Computed values

1. CuAu-I ordered InGaAs2 in P-4m2, C on As's site, an ordered alloy, in its lowest form at each charge: DD-r²SCAN (remark: not checked against measurements) relaxation volume in charge state -1 with the Fermi level at the valence band maximum -29.2 Å3, relaxation volume for q = -1, E_F at the CBM -45.1 Å3, rate of change of the formation energy with equibiaxial tensile strain in (001), charge -1, Fermi level at the top of the valence band 157 meV/%, min ∂E_form/∂ε for uniaxial stress along tetragonal [100], tension positive, minimum taken over orientations, charge state q = -1, ε_F = VBM 66 meV/%, max. dE_f/dε over orientations (uniaxial stress ∥ [100], tetragonal cell, tensile ε > 0, q = -1, E_F = E_VBM) 89 meV/%
2. rock-salt ZrN in Fm-3m, vacancy of Zr: GGA-PBEsol (remark: not checked against measurements) relaxation volume -3.0 Å3, strain derivative of the formation energy under tensile biaxial strain in the (001) plane 82 meV/%, ∂E_form/∂ε for [100] uniaxial loading with free lateral relaxation, tensile strain positive 34 meV/%
3. monoclinic HfZrO4 in Pc, missing Zr atom next to a H interstitial (v_Zr–H_i), atomically ordered alloy, global-minimum geometry for each charge state q: r²SCAN (remark: not checked against measurements) relaxation volume in charge state -1 with the Fermi level at the valence band maximum 4.4 Å3, relaxation volume for q = -1, E_F at the CBM 2.3 Å3, rate of change of the formation energy with equibiaxial tensile strain in (001), charge -1, Fermi level at the top of the valence band 20 meV/%, formation energy change per unit tensile strain under [100] uniaxial stress, q = -1, E_F at the valence band maximum 79 meV/%
4. α-quartz SiO2, Si-site Hg (Hg_Si), energetically preferred configuration in each charge state: r²SCAN (remark: not checked against measurements) relaxation volume in charge state -1 with the Fermi level at the valence band maximum 22.4 Å3, relaxation volume for q = -1, E_F at the CBM 7.5 Å3
5. monoclinic HfO2, Ti interstitial (Ti_i), energetically preferred configuration in each charge state: r²SCAN (remark: not checked against measurements) relaxation volume in charge state +4 with the Fermi level at the valence band maximum 11.9 Å3, relaxation volume for q = +4, E_F at the CBM 15.4 Å3, rate of change of the formation energy with equibiaxial tensile strain in (001), charge +4, Fermi level at the top of the valence band -177 meV/%, formation energy change per unit tensile strain under [100] uniaxial stress, q = +4, E_F at the valence band maximum 18 meV/%
6. diamond (C), substitutional Ge dopant next to a substitutional O dopant (Ge_C–O_C), energetically preferred configuration in each charge state: DD-r²SCAN relaxation volume in charge state -1 with the Fermi level at the valence band maximum 14.0 Å3, relaxation volume for q = -1, E_F at the CBM 13.1 Å3, lower bound over defect orientations of the formation energy change per unit tensile biaxial strain in the (001) plane, charge -1, Fermi level at VBM -816 meV/%, maximum dE_f/dε over defect orientations for biaxial tensile strain in the (001) plane, q = -1, E_F at the VBM -600 meV/%, strain derivative of the defect formation energy for uniaxial stress along [110] (tensile strain positive), charge state -1, E_F at the VBM, minimum over defect orientations -597 meV/%, formation energy change per unit tensile strain under [110] uniaxial stress, highest value over orientations, q = -1, E_F at the valence band maximum -65 meV/%
7. tetragonal WSi2 in I4/mmm, off-center O_W: r²SCAN defect relaxation volume (225-site supercell) 1.3 Å3, nearest defect atom–Si distance 1.68 Å, off-centre displacement of the O defect atom from its site 1.26 Å, Bader charge of the O defect atom -1.75 e
8. β-NiAl, Ni-site Li (Li_Ni): r²SCAN (remark: not checked against measurements) relaxation volume 2.6 Å3, strain derivative of the formation energy under tensile biaxial strain in the (001) plane -21 meV/%, ∂E_form/∂ε for [100] uniaxial loading with free lateral relaxation, tensile strain positive -6 meV/%
9. monoclinic ZrO2 in P21/c, Re on Zr's site, in its lowest form at each charge: r²SCAN (remark: not checked against measurements) relaxation volume in charge state +2 with the Fermi level at the valence band maximum -6.6 Å3, relaxation volume for q = +2, E_F at the CBM -6.4 Å3
10. fcc Ni, substitutional Rh dopant (Rh_Ni): GGA-PBEsol (remark: the same calculation in RPBE missed its lab check) relaxation volume 4.0 Å3, strain derivative of the formation energy under tensile biaxial strain in the (111) plane -80 meV/%, ∂E_form/∂ε for [100] uniaxial loading with free lateral relaxation, tensile strain positive -16 meV/%
11. CsCl-type RuAl, Ru-site Ti (Ti_Ru): r²SCAN (remark: not checked against measurements) relaxation volume 5.0 Å3, strain derivative of the formation energy under tensile biaxial strain in the (001) plane -74 meV/%, ∂E_form/∂ε for [100] uniaxial loading with free lateral relaxation, tensile strain positive -25 meV/%
12. alpha-GaN, Rh interstitial (Rh_i), energetically preferred configuration in each charge state: HSE06 (remark: not checked against measurements) relaxation volume in charge state +1 with the Fermi level at the valence band maximum 16.6 Å3, relaxation volume for q = +1, E_F at the CBM 22.7 Å3, rate of change of the formation energy with equibiaxial tensile strain in (001), charge +1, Fermi level at the top of the valence band -396 meV/%, formation energy change per unit tensile strain under [100] uniaxial stress, q = +1, E_F at the valence band maximum -134 meV/%